TaCoCuAl (space group P4mm) by MACE-MPA-0 (machine-learned potential) -> wavenumber of the lowest-lying optical phonon at the Brillouin zone centre (negative if imaginary) 94.63 cm^-1
Ti4GaSiC2 (space group P-6m2), neutral Si-on-C antisite, 32-atom cell by LDA -> mean density of states in a window of roughly ±0.4 eV centred on E_F 0.407 states/eV per atom
Pb4CdSe2Te3 (space group Cm), neutral Te-on-Pb antisite (site 1 of 4), 30-atom cell by PBEsol -> calculated E_LUMO − E_HOMO 0.125 eV, calculated maximum gap around the Fermi energy 0.272 eV
orthorhombic MgSiN2 (space group Pna21), Au_Si center, Au doping level: 6.25% by TASK -> net spin magnetisation per cell 3 Bohr magnetons, highest spin moment of any atom 0.783 Bohr magnetons
Ti2ScYO7 (space group C2) by PBEsol -> ΔH_f -3.41 eV/atom
InSc3S6 (space group R3), As_S center (site 2 of 2), As doping level: 4.17% by PBEsol (remark: doubtful) -> calculated maximum gap around the Fermi energy 0.564 eV
NiPt4Fe4 (space group I4/mmm) by PBEsol -> magnetic moment per atom 1.47 μB/atom
Ga2In3Ba3 (space group P63/mmc), neutral In_Ga center, 32-site supercell, all Δμ = 0 relative to the elemental phases by HSE06 (remark: doubtful: it includes the strain energy of another functional's geometry) -> defect formation enthalpy ΔH_f -0.09 eV